First-principles data

Task: estimate the PET-OMAD-S (machine-learned potential) result for ZnNa2GeSeS3 (Cm, #8).
Answer: lowest optical phonon at the zone centre (negative if imaginary) 69.16 cm⁻¹

Task: estimate the r²SCAN result for In4NAs3 (R3m, #160) ((0001) biaxial strain, ε = -0.8%).
Answer: lowest optical phonon at the zone centre (negative if imaginary) 34.16 cm⁻¹

Task: estimate the r²SCAN result for CdLiKS2 (P2/c, #13).
Answer: lowest optical phonon at the zone centre (negative if imaginary) -136.6 cm⁻¹, mean electronic relative permittivity 3.812 and long-wavelength refractive index (mean over directions) 1.952

Task: estimate the GGA-PBEsol result for Ba3SnS4 (Pmm2) (at 4 GPa).
Answer: lowest optical phonon at the zone centre (negative if imaginary) 36.28 cm⁻¹

Task: estimate the GGA-PBEsol result for TlPS2Se2 (P1, #1).
Answer: lowest optical phonon at the zone centre (negative if imaginary) 54.47 cm⁻¹

Task: estimate the r²SCAN+D3(BJ) result for AuNCO (P21/m).
Answer: lowest optical phonon at the zone centre (negative if imaginary) 56.36 cm⁻¹

Q: What does r²SCAN give for GaNaO2 (R-3m, #166) ((0001) in-plane biaxial strain of +3%, no out-of-plane cell relaxation)?
A: The lowest optical phonon at the zone centre (negative if imaginary) is 158.9 cm⁻¹, the mean electronic relative permittivity is 3.410, the long-wavelength refractive index (mean over directions) is 1.847 and the birefringence (extraordinary less ordinary index) is -0.209.

Q: What does rVV10 give for H2AlBr5 (P1)?
A: The lowest optical phonon at the zone centre (negative if imaginary) is 35.00 cm⁻¹.

Task: estimate the GGA-PBEsol result for W5Ta (Cmmm, #65).
Answer: lowest optical phonon at the zone centre (negative if imaginary) 150.0 cm⁻¹, electron-phonon coupling constant λ 0.203 and electrons' mean free path at 300 K 22.93 nm

Task: estimate the LDA result for SiSn (Cm) (at 3 GPa).
Answer: lowest optical phonon at the zone centre (negative if imaginary) 46.65 cm⁻¹

Q: What does PET-OMAD-S (machine-learned potential) give for Ag2HgSnS2Se2 (Fmm2) (-1.2% biaxial strain in the (001) plane)?
A: The lowest optical phonon at the zone centre (negative if imaginary) is 22.40 cm⁻¹.

Q: What does MACE-MPA-0 (machine-learned potential) give for KLiCdO2 (P3m1)?
A: The lowest optical phonon at the zone centre (negative if imaginary) is 90.38 cm⁻¹.

Q: What does HSE06+D3(BJ) give for ZnPI (Cmcm, #63)?
A: The lowest optical phonon at the zone centre (negative if imaginary) is 29.35 cm⁻¹.

Q: What does GGA-PBEsol give for Zr2HfO (Cmmm, #65) (constrained to the HfTi2O lattice)?
A: The lowest optical phonon at the zone centre (negative if imaginary) is 169.1 cm⁻¹, the electron-phonon coupling constant λ is 0.289 and the electrons' mean free path at 300 K is 10.19 nm.

Q: What does GGA-PBEsol give for Ga3InN2As2 (P3m1, #156)?
A: The lowest optical phonon at the zone centre (negative if imaginary) is 28.79 cm⁻¹.

Task: estimate the SevenNet-l3i5 (machine-learned potential) result for Co2FeAl (Fm-3m).
Answer: lowest optical phonon at the zone centre (negative if imaginary) 187.6 cm⁻¹

Q: What does N12 give for MgGeN2 (R-3m, #166)?
A: The lowest optical phonon at the zone centre (negative if imaginary) is 211.1 cm⁻¹.

Task: estimate the GGA-PBEsol result for TaMoW6 (P4/mmm).
Answer: lowest optical phonon at the zone centre (negative if imaginary) 130.6 cm⁻¹, resistivity from phonons at 300 K (in the basal plane) 5.298 μΩ cm, resistivity from phonons at 300 K (along c) 5.480 μΩ cm, electron-phonon coupling constant λ 0.207 and electrons' mean free path at 300 K 21.39 nm

Task: estimate the HSE result for ZnCd3S3Te (Pm, #6) ((010) biaxial strain, ε = +0.5%).
Answer: lowest optical phonon at the zone centre (negative if imaginary) 45.09 cm⁻¹

Q: What does HSE give for BaHg2 (Imma)?
A: The lowest optical phonon at the zone centre (negative if imaginary) is 13.34 cm⁻¹.

Q: What does GGA-PBEsol give for Al5IrTi2 (C222, #21)?
A: The lowest optical phonon at the zone centre (negative if imaginary) is 96.76 cm⁻¹, the electron-phonon coupling constant λ is 0.562 and the electrons' mean free path at 300 K is 3.603 nm.

Task: estimate the GGA-PBEsol result for Zn2Zr6P (P-62m, #189).
Answer: lowest optical phonon at the zone centre (negative if imaginary) 85.88 cm⁻¹

Task: estimate the SevenNet-l3i5 (machine-learned potential) result for YEu4Ba (P4/mmm, #123) (constrained to the BaEu4Ca lattice).
Answer: lowest optical phonon at the zone centre (negative if imaginary) 25.58 cm⁻¹

Task: estimate the HSE result for Pt2YSc (P4/mmm, #123).
Answer: lowest optical phonon at the zone centre (negative if imaginary) 66.05 cm⁻¹

Task: estimate the r²SCAN result for InAlPSb (P21/m).
Answer: lowest optical phonon at the zone centre (negative if imaginary) 30.90 cm⁻¹

Task: estimate the HSE result for NiYB2 (Amm2, #38) (constrained to the YNiC2 lattice).
Answer: lowest optical phonon at the zone centre (negative if imaginary) 149.7 cm⁻¹

Task: estimate the PET-OMat-S (machine-learned potential) result for MgZr3Pt2CuAl2 (Amm2).
Answer: lowest optical phonon at the zone centre (negative if imaginary) 101.2 cm⁻¹

Task: estimate the PET-OMat-S (machine-learned potential) result for GeMo2SiSb2 (P-4m2, #115).
Answer: lowest optical phonon at the zone centre (negative if imaginary) 115.7 cm⁻¹

Task: estimate the rigid-ion Morse (force field) result for SnCa2O4 (Pbam, #55) ((001) biaxial strain, ε = -1.5%).
Answer: lowest optical phonon at the zone centre (negative if imaginary) 95.94 cm⁻¹

Task: estimate the r²SCAN result for Zn3Co6Si2Ge (Cmmm, #65) ((001) biaxial strain, ε = +1%).
Answer: lowest optical phonon at the zone centre (negative if imaginary) 123.4 cm⁻¹

Task: estimate the Tersoff (force field) result for SiGe (P3m1, #156) (external pressure of 6 GPa).
Answer: lowest optical phonon at the zone centre (negative if imaginary) 71.90 cm⁻¹

Q: What does HSE give for Ir2CuNiAl4 (C222)?
A: The lowest optical phonon at the zone centre (negative if imaginary) is 104.8 cm⁻¹.